compound	symmetry	system	functional	calculated smallest direct gap [eV]
GaBPSb	P3m1, trigonal	biaxially strained by +1.5% in the (0001) plane	r²SCAN	0.862